Simulation summary

r2SCAN predicts that Y2Mo2Ge2C in C2/m has an occupation n_4d per Y atom of 2.0, an occupation n_4d per Mo atom of 5.2, a DOS-weighted average of E − E_F over occupied Mo 4d states of -2.69 eV, an occupation n_4s per Ge atom of 1.3, a DOS-weighted average of E − E_F over occupied Ge 4s states of -9.27 eV and an occupation n_4p per Ge atom of 2.9.

HSE06 predicts that Gd4SiS3 in I4/mmm has a calculated energy band gap of 0.00 eV.

r2SCAN gives YMg4Cu2 in P42/mnm an average partial charge on yttrium by Bader partitioning of 1.50 e, an average partial charge on magnesium by Bader partitioning of 1.19 e and an average partial charge on copper by Bader partitioning of -3.13 e.

r2SCAN predicts that CaRhAl11 in C2/m has a width of the hyperbolic frequency range of 0.00 eV and an interband ε_2 averaged over 800–2500 nm of 74.

r2SCAN+U+rVV10 predicts that PbVI4 in C2/m has an average vanadium spin moment with its induced spin polarisation included of 3 μB.

r2SCAN gives BiScMoO6 in P-31c an occupation n_4d per Mo atom of 3.3, a band center ε_4d − E_VBM of occupied Mo states of -5.37 eV, an occupation n_2p per O atom of 4.9 and a band center ε_2p − E_VBM of occupied O states of -3.40 eV.

r2SCAN predicts that U2Rh2Sn in P4/mbm has a first-neighbor distance r(U–Rh) of 2.76 Å and a first-neighbor distance r(Rh–Sn) of 2.95 Å.

r2SCAN shifted to the HSE06 gap predicts that Ca2Pb in Pnma has a refractive index along the a axis at 589 nm of 3.76, a real part of the refractive index for E ∥ b at 589 nm of 3.63 and a c-axis refractive index at 589 nm of 4.73.